BEEF-vdW on rescaled rev-vdW-DF2 geometries predicts that I substituting for one Mo atom at a depth of 5.0 Å in Si-terminated tetragonal MoSi2(112) (remark: the same calculation in rev-vdW-DF2 missed its lab check on pure metals; metastable, as a structure with a displaced host atom lies lower) has an E_sub (I from HI(g) − ½H2(g), Mo to Mo(s)) of 7.90 eV. BEEF-vdW on rescaled rev-vdW-DF2 geometries gives substitutional Sb at the Al site 4.4 Å below the Al/Ir-terminated IrAl(110) surface (remark: the same calculation in rev-vdW-DF2 missed its lab check on pure metals) a Sb-on-Al defect formation energy E_f (chemical potentials: gas-phase SbH3 − 3/2 H2 for Sb, elemental solid for Al) of 2.40 eV. BEEF-vdW on rescaled rev-vdW-DF2 geometries predicts that the IrSi(011) slab containing one Si_Ir antisite defect 3.5 Å from its Si-terminated surface (lattice parameters b < a < c) (remark: the same calculation in rev-vdW-DF2 missed its lab check on pure metals; a whole plane shifted sideways, so it may depend on the slab's size) has a substitution energy of Si for Ir relative to bulk Si and bulk Ir of 1.54 eV. BEEF-vdW on rescaled rev-vdW-DF2 geometries gives Zn_Nb in NbSi2(10-12) (Si-terminated, site depth 4.1 Å) (remark: the same calculation in rev-vdW-DF2 missed its lab check on pure metals) a substitution energy of Zn for Nb relative to bulk Zn and bulk Nb of 3.70 eV.